At the GGA-PBEsol level, SSc in #225 (on the lattice of LaS) shows a near-Fermi-level density of states (DOS, window half-width ≈ 0.2 eV) of 0.911 states/eV per atom and an average Fermi velocity of 4.609 10⁵ m/s.